DFT results

| compound | symmetry | system | functional | result |
|---|---|---|---|---|
| CuAl2 | No. 140 | random substitution of aluminum by zinc, 6.2 defects per 100 lattice sites, i.e. 9% of the Al sublattice | PBEsol | minimum interatomic distance r_min for Zn-Zn pairs 2.74 Å; d_min(Zn–Cu) 2.54 Å; d_min(Zn–Al) 2.68 Å; minimum interatomic distance r_min for Cu-Cu pairs 2.38 Å; d_min(Cu–Al) 2.53 Å; minimum interatomic distance r_min for Al-Al pairs 2.69 Å |
| Ta | No. 229 | random substitution of tantalum by zinc, N_defects/N_sites = 12.0/100 | PBEsol | minimum interatomic distance r_min for Zn-Zn pairs 2.61 Å; d_min(Zn–Ta) 2.68 Å; minimum interatomic distance r_min for Ta-Ta pairs 2.70 Å |